Calculated properties

A neutral vacancy on the C sublattice (V_C) in rhombohedral B₄C (3a site (0, 0, 0), C-rich conditions) was studied in r2SCAN meta-GGA, where its ΔE_f equals 0.16 eV.

Within r²SCAN+U, a neutral vacancy on the O sublattice (V_O) in cubic Mn₂Sc₂O₇ in Fd3̄m (Wyckoff position 48f (0.34, 0.12, 0.12), in the O-rich limit) is found to have a ΔE_f of 2.35 eV.

A neutral Si vacancy in ScRuSi in P-62m (site 2d at 1/3 2/3 0.5, Si-rich) was studied in r2SCAN meta-GGA, where its ΔE_f equals 3.07 eV.

Within r2SCAN meta-GGA, a neutral vacancy on the Ga sublattice (V_Ga) in Ca₃Ga₂Si₃O₁₂ garnet (at the Ga-rich extreme) is found to have a ΔE_f of 10.98 eV.